With r2SCAN, we obtain for Ga4HgAs4S [I-4, no. 82] a volume of 23.4 Å³/atom.
Calculations on a (100) slab of α-strontium cyanamide with r2SCAN yield a surface energy of 0.44 J/m2.